{"formula": "InAl2N3", "sg": "P3m1", "case": "(11-20) surface, 4.9 Å slab", "xc": "HSE06@PBE", "ionisation energy [eV]": 5.90}
{"formula": "δ′-Ti2N", "case": "(110) surface, 7.3 Å slab", "xc": "PBE", "vacuum work function [eV]": 3.16}
{"formula": "Re2RuPtSi2", "sg": "Pmn21", "case": "(100) surface, 3.9 Å film", "xc": "PBE", "remark": "doubtful: it includes the strain energy of another functional's geometry", "surface energy per unit area [J/m2]": 2.06}
{"formula": "AlIn3S6", "sg": "R3", "case": "Pb substituting for Al, 1 in 4", "xc": "r²SCAN", "total spin moment m_s of the cell [Bohr magnetons]": 0.926, "highest spin moment of any atom [Bohr magnetons]": 0.127}
{"formula": "Pb3C2Ge", "sg": "P3m1", "case": "(11-20) surface, 4.0 Å slab", "xc": "PET-OMat-S (machine-learned potential)", "surface energy per unit area [J/m2]": 0.51}
{"formula": "Cd3SSe2", "sg": "Immm", "case": "(001) surface, 11.8 Å slab", "xc": "LDA", "remark": "doubtful: it includes the strain energy of another functional's geometry", "surface energy per unit area [J/m2]": 0.63}
{"formula": "W2Mo2SeTe7", "sg": "Pm", "case": "neutral tellurium-on-tungsten antisite (Te_{W}) (next to 2 Mo and 6 Te), 24-atom cell, μ_i = μ_i(pure element)", "xc": "PBE+D3(BJ)", "ΔE_f [eV]": 2.07}
{"formula": "chalcopyrite ZnSnP2", "case": "(110) surface, 4.0 Å slab", "xc": "PBEsol", "average nearest-neighbor distance [angstrom]": 2.354, "film thickness (nucleus to nucleus) [angstrom]": 2.570, "closest atom–atom distance [angstrom]": 2.300}
{"formula": "Ti2Co2NiSi4", "sg": "P3m1", "case": "(11-20) surface, 5.6 Å slab", "xc": "PBEsol", "electronic DOS in a window of about ±0.2 eV centered on the Fermi energy [states/eV per atom]": 0.690}
{"formula": "ZrTiSn2", "sg": "Pmn2_1", "case": "(100) surface, 4.2 Å slab", "xc": "PBEsol", "electronic DOS in a window of about ±0.2 eV centered on the Fermi energy [states/eV per atom]": 0.903}
{"formula": "YSc2Al2N5", "sg": "C2/m", "xc": "PET-OMat-S (machine-learned potential)", "bulk modulus [GPa]": 188}
{"formula": "PdNiGeSi", "sg": "Pmn2_1", "case": "(100) surface, 3.5 Å slab", "xc": "r²SCAN", "electronic DOS in a window of about ±0.2 eV centered on the Fermi energy [states/eV per atom]": 0.475}
{"formula": "K2TaNbO6", "sg": "P4/mmm", "xc": "r²SCAN", "theoretical maximum gap around the Fermi energy [eV]": 1.998, "theoretical energy of the lowest unoccupied state relative to the highest occupied state [eV]": 1.998, "observed": "KTa0.5Nb0.5O3 (alloy): band gap 3.6 eV"}
{"formula": "SnC", "sg": "C2/m", "xc": "PET-OMat-S (machine-learned potential)", "cell volume per atom [Å3/atom]": 17.0}
{"formula": "BaSnPCl", "sg": "R3m", "xc": "HSE06", "theoretical minimum vertical band gap [eV]": 1.599}
{"formula": "Cd2Zn2S3Te", "sg": "P3m1", "case": "(11-20) surface, 4.0 Å slab", "xc": "r²SCAN", "ionisation energy [eV]": 6.24}